When B19 WIr (+0.8% biaxial strain parallel to (001)) is calculated with PET-OMat-S (machine-learned potential) (remark: without LO-TO splitting), the highest optical phonon frequency at Γ is 177 cm⁻¹.

We ran HSE06+D3(BJ) on Hf2ZrSnSe8 (space group #156) and found that its atomic volume is 24 Å³ per atom.

We ran DFT-HSE06 on TaTiSi2 (space group #38) and found that its calculated electronic band gap is 0.0 eV.

When ReAl5 (space group #38) is calculated with DFT-PBEsol, the calculated electronic band gap is 0.0 eV.

We ran HISS on ScMnAsO (space group #129) and found that its electronic density of states near the Fermi level (within about 0.2 eV) is 0.131 states/eV per atom, its spin polarisation near the Fermi level is 23.99 % and its maximum local spin moment is 4.458 μ_B.

We ran PET-OMAD-S (machine-learned potential) on Ba3GaO (space group Pm-3m) and found that its atomic volume is 31 Å³ per atom.

We ran DFT-r2SCAN on Zr3Mo2 (space group #166) (constrained to the Ti3Mo2 lattice) and found that its electronic density of states near the Fermi level (within about 0.2 eV) is 0.990 states/eV per atom, its direction-averaged Drude plasma frequency is 5.671 eV, its ωp ∥ c is 6.702 eV, its orientationally averaged ρλ figure of merit is 7.716 10⁻¹⁶ Ω m², its basal-plane resistivity scaling figure of merit (ρ0λ) is 8.949 10⁻¹⁶ Ω m² and its ρλ product along [001] is 6.049 10⁻¹⁶ Ω m².

When TaCuGe2 (space group #129) is calculated with DFT-r2SCAN, the electronic density of states near the Fermi level (within about 0.2 eV) is 0.242 states/eV per atom.

When Li2Ca2Br5Cl (space group #1) is calculated with DFT-r2SCAN, the average high-frequency dielectric constant is 3.021 and the directionally averaged long-wavelength refractive index is 1.738.

When TlGa3Al2N6 (space group #156) is calculated with rev-vdW-DF2 (remark: doubtful: it includes the strain energy of another functional's geometry), the formation energy from the elements is -0.6 eV per atom.

When Ag2CdPbTe4 (space group #121) is calculated with HSEsol, the C33 is 54.34 GPa, the C44 is 19.64 GPa, the Voigt-Reuss-Hill Poisson ratio ν_VRH is 0.357, the longitudinal wave speed cL in a polycrystal is 3.097 km/s, the transverse acoustic velocity vT in polycrystalline form is 1.458 km/s and the θD from the mean sound velocity is 151.7 K.

When TaMoRu3Ag3 (space group #187) is calculated with rev-vdW-DF2, the atomic volume is 15 Å³ per atom.

We ran DFT-PBEsol on Sc2Zr2CoNiZn2 (space group #107) and found that its softest optical mode frequency at q = 0 (negative if unstable) is 75.95 cm⁻¹.

When Al6P5As (space group #21) is calculated with DFT-r2SCAN, the electron band mass is 0.32 m0.

We ran DFT-PBEsol on ordered Hf0.5Ti1.5Cu (space group #99) and found that its C33 is 173.9 GPa, its C44 is 83.47 GPa, its direction-averaged Drude plasma frequency is 3.202 eV, its basal-plane Drude plasma energy ħω_p is 3.388 eV, its ωp ∥ c is 2.793 eV and its orientationally averaged ρλ figure of merit is 17.31 10⁻¹⁶ Ω m².

We ran DFT-PBEsol on NdRhIn2 (space group #63) and found that its magnetic moment per atom is 0.8 μ_B/atom.

When TiNbAl4 (space group #216) is calculated with DFT-PBEsol, the K0 is 133 GPa.

When InGa2Al3Sb6 (space group #156) (pressure: 1 GPa) is calculated with r2SCAN+D3(BJ)+SOC, the calculated electronic band gap is 0.3 eV.

We ran HSEsol on ordered MgS0.25Se0.75 (space group #160) and found that its calculated electronic band gap is 3.5 eV.

We ran DFT-HSE06 on lead bismuth oxyiodide (space group #107) and found that its atomic volume is 23 Å³ per atom.

When Cu2InScO4 (space group C2/m) is calculated with DFT-PBEsol, the θD from the mean sound velocity is 376.5 K.

We ran DFT-PBEsol on CrNiP (space group #189) and found that its electronic density of states near the Fermi level (within about 0.4 eV) is 0.900 states/eV per atom, its spin polarisation near the Fermi level is -4.38 %, its highest zone-center phonon frequency of the computed cell is 436.9 cm⁻¹ and its maximum local spin moment is 0.998 μ_B.

We ran PET-MAD-S 1.6 (machine-learned potential) on B2 RuAl (space group Pm-3m) (+1.5% biaxial strain in the (110) plane, other dimensions held) and found that its softest optical mode frequency at q = 0 (negative if unstable) is 290.3 cm⁻¹.

When Cu2ZnSnO4 (space group C2/m) is calculated with r2SCAN+D3(BJ), the formation energy from the elements is -1.3 eV per atom.